At the r2SCAN with HSE06 band edges level, a-SiO2 covered by Sc3Hf (remark: a learned potential made the glass; doubtful) shows a p-type barrier height of 5.883 eV. According to r2SCAN with HSE06 band edges, a-Al2O3 covered by crystalline Pt3Mg (remark: a learned potential made the glass; doubtful) has a p-type barrier height of 3.237 eV. At the r2SCAN with HSE06 band edges level, a-SiO2 covered by Mo3In (remark: a learned potential made the glass; doubtful) shows a p-type barrier height of 5.023 eV. According to r2SCAN with hybrid band edges, a-Nb0.6Dy0.4O2.1 deposited on 4H-SiC (remark: a learned potential made the glass; 4f levels left out) has a hole barrier height of 2.362 eV. According to r2SCAN with HSE06 band edges, a-HfO2 covered by crystalline MoWN2, interfacial oxygen 7 nm⁻² (remark: a learned potential made the glass; doubtful) has a p-type barrier height of 2.667 eV. At the r2SCAN with HSE06 band edges level, a-ZrO2 covered by crystalline WAlC2 (remark: a learned potential made the glass; doubtful) shows a p-type barrier height of 3.733 eV. At the r2SCAN with hybrid band edges level, a-Ga0.6La0.4O1.5 deposited on 4H-SiC (remark: a learned potential made the glass) shows a hole barrier height of 2.227 eV. At the r2SCAN with HSE06 band edges level, a-HfO2 covered by AlBa (remark: a learned potential made the glass; doubtful) shows a p-type barrier height of 4.631 eV.